r2SCAN-L predicts that CuGeAsS [R3m] (remark: doubtful: it includes the strain energy of another functional's geometry) has a formation energy from the elements of -0.25 eV per atom.